First-principles data

We ran DFT-r2SCAN on Sc4CoNi2Ir [R-3m] (remark: metallic, and in good metals electrons carry most of the heat) and found that its bulk over shear modulus is 1.87, its longitudinal sound speed is 5.39 km/s, its transverse sound speed is 3.01 km/s, its mean sound speed is 3.36 km/s, its Debye temperature is 396 K and its minimum lattice thermal conductivity is 1.0 W/(m K).
We ran DFT-r2SCAN on LiNbCoAl [No. 216] and found that its bulk over shear modulus is 1.52, its longitudinal sound speed is 6.99 km/s, its transverse sound speed is 4.14 km/s, its mean sound speed is 4.58 km/s, its Debye temperature is 581 K and its minimum lattice thermal conductivity is 1.5 W/(m K).
We ran DFT-r2SCAN on CuPSe [Pnma] (remark: metallic, and in good metals electrons carry most of the heat) and found that its bulk over shear modulus is 2.71, its longitudinal sound speed is 4.83 km/s, its transverse sound speed is 2.40 km/s, its mean sound speed is 2.69 km/s, its Debye temperature is 299 K and its minimum lattice thermal conductivity is 0.74 W/(m K).
We ran DFT-r2SCAN on MnPdCuAu [No. 119] (remark: metallic, and in good metals electrons carry most of the heat) and found that its bulk over shear modulus is 2.70, its longitudinal sound speed is 4.34 km/s, its transverse sound speed is 2.16 km/s, its mean sound speed is 2.43 km/s, its Debye temperature is 296 K and its minimum lattice thermal conductivity is 0.81 W/(m K).
We ran r2SCAN+rVV10 on C20H20Br4I2N4 [No. 2] and found that its bulk over shear modulus is 2.64, its longitudinal sound speed is 2.85 km/s, its transverse sound speed is 1.43 km/s, its mean sound speed is 1.60 km/s, its Debye temperature is 210 K and its minimum lattice thermal conductivity is 0.61 W/(m K).
We ran DFT-r2SCAN on Ba3Cu3Sc4O12 [No. 140] and found that its bulk over shear modulus is 1.92, its longitudinal sound speed is 6.45 km/s, its transverse sound speed is 3.58 km/s, its mean sound speed is 3.98 km/s, its Debye temperature is 498 K and its minimum lattice thermal conductivity is 1.3 W/(m K).
We ran DFT-r2SCAN on Sr2Zn(BO3)2 [No. 12] and found that its bulk over shear modulus is 2.22, its longitudinal sound speed is 6.04 km/s, its transverse sound speed is 3.21 km/s, its mean sound speed is 3.58 km/s, its Debye temperature is 474 K and its minimum lattice thermal conductivity is 1.4 W/(m K).
We ran DFT-r2SCAN on Fe4Pt5Zn [No. 123] (remark: metallic, and in good metals electrons carry most of the heat) and found that its bulk over shear modulus is 2.50, its longitudinal sound speed is 4.67 km/s, its transverse sound speed is 2.39 km/s, its mean sound speed is 2.67 km/s, its Debye temperature is 331 K and its minimum lattice thermal conductivity is 0.91 W/(m K).
When Li2NiO2 [Immm] is calculated with r2SCAN+U, the bulk over shear modulus is 1.91, the longitudinal sound speed is 7.02 km/s, the transverse sound speed is 3.90 km/s, the mean sound speed is 4.34 km/s, the Debye temperature is 616 K and the minimum lattice thermal conductivity is 1.9 W/(m K).
We ran DFT-r2SCAN on Ca7Ga3N2 [No. 65] (remark: metallic, and in good metals electrons carry most of the heat) and found that its bulk over shear modulus is 1.38, its longitudinal sound speed is 5.57 km/s, its transverse sound speed is 3.38 km/s, its mean sound speed is 3.73 km/s, its Debye temperature is 390 K and its minimum lattice thermal conductivity is 0.85 W/(m K).
When magnesium indium selenide (MgIn2Se4) [No. 111] is calculated with r2SCAN+rVV10, the bulk over shear modulus is 2.08, the longitudinal sound speed is 3.55 km/s, the transverse sound speed is 1.92 km/s, the mean sound speed is 2.14 km/s, the Debye temperature is 210 K and the minimum lattice thermal conductivity is 0.44 W/(m K).
When KSrCuH4 [No. 11] is calculated with DFT-r2SCAN, the bulk over shear modulus is 1.87, the longitudinal sound speed is 3.72 km/s, the transverse sound speed is 2.08 km/s, the mean sound speed is 2.31 km/s, the Debye temperature is 272 K and the minimum lattice thermal conductivity is 0.68 W/(m K).
When Ba5Pt2O9 [No. 150] is calculated with DFT-r2SCAN, the bulk over shear modulus is 2.43, the longitudinal sound speed is 4.18 km/s, the transverse sound speed is 2.15 km/s, the mean sound speed is 2.41 km/s, the Debye temperature is 281 K and the minimum lattice thermal conductivity is 0.72 W/(m K).
When SrIrSiN [No. 129] is calculated with DFT-r2SCAN (remark: metallic, and in good metals electrons carry most of the heat), the bulk over shear modulus is 1.92, the longitudinal sound speed is 5.33 km/s, the transverse sound speed is 2.95 km/s, the mean sound speed is 3.29 km/s, the Debye temperature is 381 K and the minimum lattice thermal conductivity is 0.95 W/(m K).
We ran DFT-r2SCAN on CaAuGa2 [No. 63] (remark: metallic, and in good metals electrons carry most of the heat) and found that its bulk over shear modulus is 1.67, its longitudinal sound speed is 4.14 km/s, its transverse sound speed is 2.39 km/s, its mean sound speed is 2.65 km/s, its Debye temperature is 293 K and its minimum lattice thermal conductivity is 0.68 W/(m K).
When La2MnVS6 [P21/c] is calculated with DFT-r2SCAN, the bulk over shear modulus is 2.57, the longitudinal sound speed is 5.13 km/s, the transverse sound speed is 2.60 km/s, the mean sound speed is 2.91 km/s, the Debye temperature is 314 K and the minimum lattice thermal conductivity is 0.75 W/(m K).
We ran DFT-r2SCAN on GdCu2O4 [I41/a] and found that its bulk over shear modulus is 2.59, its longitudinal sound speed is 5.92 km/s, its transverse sound speed is 2.99 km/s, its mean sound speed is 3.35 km/s, its Debye temperature is 447 K and its minimum lattice thermal conductivity is 1.3 W/(m K).
We ran DFT-r2SCAN on MnTi3S6 [P-31c] and found that its bulk over shear modulus is 1.28, its longitudinal sound speed is 5.72 km/s, its transverse sound speed is 3.54 km/s, its mean sound speed is 3.90 km/s, its Debye temperature is 441 K and its minimum lattice thermal conductivity is 1.0 W/(m K).
We ran r2SCAN+rVV10 on K3BAs2 [C2/c] and found that its bulk over shear modulus is 2.25, its longitudinal sound speed is 3.55 km/s, its transverse sound speed is 1.87 km/s, its mean sound speed is 2.09 km/s, its Debye temperature is 200 K and its minimum lattice thermal conductivity is 0.42 W/(m K).
When Y2MgCBi [No. 123] is calculated with DFT-r2SCAN (remark: metallic, and in good metals electrons carry most of the heat), the bulk over shear modulus is 1.42, the longitudinal sound speed is 4.96 km/s, the transverse sound speed is 2.99 km/s, the mean sound speed is 3.31 km/s, the Debye temperature is 352 K and the minimum lattice thermal conductivity is 0.78 W/(m K).
We ran DFT-r2SCAN on K3GeO3(NH2) [No. 2] and found that its bulk over shear modulus is 2.08, its longitudinal sound speed is 4.49 km/s, its transverse sound speed is 2.43 km/s, its mean sound speed is 2.71 km/s, its Debye temperature is 329 K and its minimum lattice thermal conductivity is 0.86 W/(m K).
We ran DFT-r2SCAN on YGaSn2 [No. 139] (remark: metallic, and in good metals electrons carry most of the heat) and found that its bulk over shear modulus is 1.80, its longitudinal sound speed is 4.05 km/s, its transverse sound speed is 2.29 km/s, its mean sound speed is 2.55 km/s, its Debye temperature is 264 K and its minimum lattice thermal conductivity is 0.58 W/(m K).
When Tl2Ba4Cu2HgO10 [No. 139] is calculated with DFT-r2SCAN, the bulk over shear modulus is 2.49, the longitudinal sound speed is 3.96 km/s, the transverse sound speed is 2.03 km/s, the mean sound speed is 2.27 km/s, the Debye temperature is 263 K and the minimum lattice thermal conductivity is 0.68 W/(m K).
We ran r2SCAN+rVV10 on La6AsSe2S3 [No. 12] (remark: metallic, and in good metals electrons carry most of the heat) and found that its bulk over shear modulus is 1.89, its longitudinal sound speed is 4.79 km/s, its transverse sound speed is 2.67 km/s, its mean sound speed is 2.97 km/s, its Debye temperature is 295 K and its minimum lattice thermal conductivity is 0.63 W/(m K).